Calculated properties

Calculations on a suspended (10-10)-oriented film, 1.17 nm in thickness, of Ru (P6<sub>3</sub>/mmc) (ordered chlorine adlayer of 8.7 atoms per nm² on top of a slab of 10 atomic layers, each face cut at a plane of ruthenium 0.78 Å above the next plane) with r2SCAN meta-GGA (remark: magnetic here, unlike the bulk, perhaps spuriously; functionals differ widely on its moments) yield a largest local magnetic moment on any atom of 0.48 μ_B, a min. on-site moment μ<sub>min</sub> (negative if antiparallel to μ<sub>max</sub>) of -0.34 μ_B and a sum of local magnetic moments per 11-atom cell of 0.23 μ_B.